DFT results

compound; space group; case; method; result
Si3C5; -; nanosheet, in-plane ε_xx = ε_yy = +1.6%; GFN1-xTB (tight binding); "energy relative to the unstrained cell 6.778 meV/atom; mean in-plane stress, positive in tension 3.583 N/m"
HfPt6Si6; P6/mmm; -; PBEsol; formation energy -0.44 eV/atom
Ag2TaNbO6; R3; -; PBE; volume 12.5 Å³/atom
NaSn3; Pm-3m; +2.4% [001] uniaxial strain, lateral dimensions fixed; PBEsol; "density of states within about 0.2 eV of the Fermi level 0.439 states/eV per atom; energy relative to the unstrained cell 2.690 meV/atom; uniaxial stress, positive in tension 1.278 GPa"
HgGeF6; P4/mmm; -; PBE+D3; density of states within about 0.2 eV of the Fermi level 0.106 states/eV per atom
Li2TaNbO6; R-3; biaxially strained by +3% in the (0001) plane, cell otherwise fixed; PBE; "energy relative to the unstrained cell 16.37 meV/atom; mean in-plane stress, positive in tension 7.835 GPa"
cubic double perovskite Sr2ZnMoO6; -; -2% [001] uniaxial strain; CHGNet 0.3.0+D3(BJ) (machine-learned potential); "energy relative to the unstrained cell 1.995 meV/atom; uniaxial stress, positive in tension -2.525 GPa"
SrMg2N2; P4mm; -0.5% uniaxial strain along [100]; TPSS; electron effective mass 0.24 m_e